Simulation summary

reaction Ru(PhEt)(chd)* + O* → Ru(chd)* + cyclo[C(CH2CH3)CH(O)CHCHCHCH]* on Ru(10-15), PhEt: ethylbenzene, chd: 1,3-cyclohexadiene
functional: RPBE//rev-vdW-DF2
remark: a bond is so stretched that an adsorbate may be little more than its pieces; the saddle is only one stage's, and another may be higher; the barrier may be far too high, as the path may not begin at the reactant's lowest pose; the path may not begin at the reactant's pose; DFT didn't follow the whole path
activation barrier from the separately adsorbed reactants: 2.67 eV

HCOOH* + F* -> HCOO* + HF* on Mo (111)
functional: r2SCAN+rVV10//rev-vdW-DF2
remark: the same calculation in rev-vdW-DF2 missed its lab check
activation barrier from the separately adsorbed reactants: 0.45 eV